[QSGW] InBiSi₂O₇ (space group C2): lowest photon energy hν with α ≥ 10 μm⁻¹ = 6.803 eV, optical reflectivity at a wavelength of 589 nm = 7.888 %, refractive index at 589 nm = 1.781, imaginary part of the refractive index at 589 nm = 0.000, refractive index at 193 nm = 2.205, imaginary part of the refractive index at 193 nm = 0.053
[MS2] HfSnSe₂Te₂ (space group P3m1), pressurized to 1.5 GPa: DOS near EF (about ±0.4 eV) = 0.247 states/eV per atom
[PBEsol+DMFT] Ni₃Co (space group P6₃/mmc), ε_biax = +2.4% in the (0001) plane: long-time d-shell moment in the paramagnet (maximum over sites) = 1.301 Bohr magnetons, largest unscreened (instantaneous) d-shell local moment = 1.763 Bohr magnetons, quasiparticle mass enhancement = 2.598
[DFT-r2SCAN] Ga5AlP3As3 (space group P3m1): atomic volume = 21.5 Å^3/atom